Q: What does HSEsol give for tetragonal AuNaTe2 (#127)?
A: The magnetization M is 0.0 Bohr magnetons per atom.